Simulation summary

r2SCAN meta-GGA run on 2H-aluminium nitride, hafnium replacing aluminum paired with zinc replacing aluminum, charge 0 finished: Bader charge of Al (mean over 2 atoms 4.1 Å from the defect's centre) = 2.41 e, Bader charge of N (one atom 4.4 Å from the defect's centre) = -2.41 e, Bader charge of Al (mean over 2 atoms 4.4 Å from the defect's centre) = 2.41 e, Bader charge of Al (one atom 6.3 Å from the defect's centre) = 2.41 e
r2SCAN meta-GGA run on wurtzite GaN in P63mc, Al on Ga's site next to Sc on Ga's site, charge 0, atom: Al with 4 N at 1.88 to 1.91 Å, part of the defect finished: Bader charge of Al (ground state) = 2.41 e